DFT (PBE) run on B2 CsH(110) surface, 8.2 Å thin film finished: ionization potential = 2.82 eV
revTPSS run on tungsten rhenium oxide (WReO6) (Cmmm), point defect V_{O}^{0} (site 2 of 6), 24-atom simulation cell, with respect to the elemental phases (remark: doubtful: it includes the strain energy of another functional's geometry) finished: ΔEf = 3.97 eV